Calculated properties

DFT-r2SCAN predicts that Cu$_{2}$C$_{2}$N$_{3}$H$_{2}$Br$_{2}$ in No. 15 has a G of 8.0 GPa, an E-modulus of 22.0 GPa, a transverse contraction ratio of 0.37, a theoretical density of 3.69 g/cm³, an incompressibility K of 26.4 GPa and an A^U of 2.8.